Calculated properties

| formula | space group | case | theory | remark | DOS near E_F (about ±0.2 eV) [states/eV per atom] |
|---|---|---|---|---|---|
| Pd2CuAu | No. 156 | on the lattice of Pd2CuIn | GGA-PBEsol | doubtful | 0.804 |